Formula	Space group	Method	Calculated band gap [eV]
rhombohedral La2Mg5Zn12	#166	r2SCAN+rVV10	0.00